Calculated properties

| crystal | symmetry | system | theory | remark | result |
|---|---|---|---|---|---|
| gas-phase DEA reaction ScCl3(CO) + e⁻ → ScCl2(CO)⁻ + Cl | - | - | r²SCAN-D4//ωB97X-D3(BJ) | not checked against measurements; a ground state's spin is unsure | 0 K thermochemical threshold energy 3.11 eV |
| InGaZnO4 | P2/m | interstitial O next to interstitial O, Ga and Zn ordered in rows, charge -2, C1 symmetry | RPBE at r²SCAN's lattice | the structure may be metastable in r2SCAN; may depend on the cell's size and k-points | O–O bond length at the defect 1.507 Å; average interatomic distance between the defect's O nearest to Ga and its 2 neighbouring Ga atoms 1.867 Å |
| gas-phase dissociative electron attachment e⁻ + YH(OMe)2 → YH(OMe) + OCH3⁻ | - | - | r²SCAN-D4//ωB97X-D3(BJ) | not checked against measurements | 0 K thermochemical threshold energy 3.30 eV |
| clean (110) facet of Mo | - | reaction [C4H9S]* + SiH3(NiPr2) → NiPr2* + [C4H9S]SiH3 (SiH3(NiPr2) = (diisopropylamino)silane) at a full inhibitor layer of butanethiol (bound by BuSH → C4H9S* + ½ H2; 5.9 per nm²), less one molecule per cell,, lateral cell area: 1.54 nm² | r²SCAN+rVV10 | not checked against measurements; from a constrained structure, not a true saddle | ETS relative to the separated reactants 3.51 eV; reaction barrier from the adsorbed state 3.91 eV |
| alpha-quartz SiO2 | P3221 | Al on Si's site next to B on Si's site, charge -1, spin 1/2, about C1 symmetry, nucleus: O with 1 B at 1.44 Å and 1 Si at 1.60 Å, 2.3 Å from the atom with the most spin | DD-PBE0 on HSE06 geometries | HSE06, which gave the structure, may spread the hole too far | ¹⁷O Fermi contact term -22.5 MHz; A_dip(¹⁷O) (A∥ = A_iso + 2A_dip) -9.41 MHz; ¹⁷O quadrupole coupling constant -6.28 MHz; atomic spin population (Voronoi partitioning) 0.049 electrons |
| gas-phase ion-pair formation e⁻ + Ru(PMe3) → Ru⁻ + PMe3⁺ + e⁻ | - | - | ωB97M-V//ωB97X-D3(BJ) | not checked against measurements; an atom's spin-orbit lowering may be too small | 0 K thermochemical threshold energy 8.46 eV |
| freestanding rutile-type TiO2 (P42/mnm) nanosheet with (110) faces and a thickness of 4 cation layers | - | 2×1 cell, with 1 × (O replaced by 2 F) on each face per 38 Å² cell | r²SCAN+rVV10 | not checked against measurements | cation interlayer distance d_1,2, counted from the surface and averaged over the two sides of the slab 3.300 Å; cation interlayer distance d_2,3, counted from the surface and averaged over the two sides of the slab 3.277 Å |
| clean Ru(0001) surface after uptake of 7.9 Br atoms/nm² | - | removal of one surface atom as RuBr3(g), lateral cell area of 0.76 nm² | RPBE//r²SCAN+rVV10 | not checked against measurements; an upper bound | removal energy at the easiest site found, with any ligands taken from the surface 3.99 eV |
| amorphous In-Ga oxide (In:Ga = 3:1) | - | O atom (bonded to 3 In at 2.11 to 2.17 Å), defect-free, quenched sample 4 | HSE06 on r²SCAN geometries | such values missed their lab check; a learned potential made the glass | C_Q(¹⁷O) 4.05 MHz |
| wurtzite GaN with Sc on 4.17% of the cation sites | - | stress-free, one quasi-random Ga46Sc2N48 cell, uniform polarization reversal through the layered hexagonal structure | r2SCAN meta-GGA | not checked against measurements | energy barrier for polarization reversal 457.2 meV per formula unit; relative energy of the reversed state (initial state = 0, dopants not redistributed) 0.0 meV per formula unit |
| hydroxylated α-Al2O3(0001) surface (15.3 bridging OH nm⁻²) | - | reaction O-H* + AlMe3 → O-AlMe2* + CH4 (first ligand exchange), 1.37 nm² slab cell | transition-state theory on ωB97M-V//r²SCAN+rVV10 | r2SCAN+rVV10 missed its lab check on barriers | common logarithm of the barrier-crossing frequency per free site, in s⁻¹, from the gas at 1 Torr and 400 °C 3.9; log10 of the rate coefficient in s⁻¹ for crossing the barrier out of the adsorbed state at 100 °C 1.1; log10 of the rate coefficient in s⁻¹ for crossing the barrier out of the adsorbed state at 200 °C 3.6; log10 of the rate coefficient in s⁻¹ for crossing the barrier out of the adsorbed state at 300 °C 5.1; log10 of the rate coefficient in s⁻¹ for crossing the barrier out of the adsorbed state at 400 °C 6.3 |
| the reaction Ti(NH2)I* → TiI* + NH2* on N/Ti-terminated TiN(100) | - | - | harmonic transition-state theory on RPBE//rev-vdW-DF2 | - | log10 of the forward rate coefficient in s⁻¹ at 200 °C -7.5; log10 of the forward rate coefficient in s⁻¹ at 300 °C -3.9; log10 of the forward rate coefficient in s⁻¹ at 400 °C -1.5; log10 of the reverse reaction rate per site in s⁻¹ at unit coverages and 300 °C 9.7 |